DFT results

- InGaAlSb3 in P3m1: MACE-MPA-0 (machine-learned potential) atomic volume 32 A^3/atom
- CdGeSb2Se5 in P3m1, #156, (0001)-plane biaxial strain: +0.5%: rev-vdW-DF2 out-of-plane strain ε⊥ for the (0001) orientation -0.568 %